First-principles data

monoclinic HfO2 (P21/c), Zr replacing Hf complexed with F replacing O (ZrHf–FO), most stable configuration of each charge state / DD-r2SCAN (remark: the supercell may bias an open shell's anisotropy; not checked against measurements) / strain derivative of the formation energy in charge state 0 under tensile biaxial strain in the (001) plane: -34 meV/% / slope of defect formation energy vs. axial tensile strain, uniaxial stress in the [100] direction, q = 0: -39 meV/%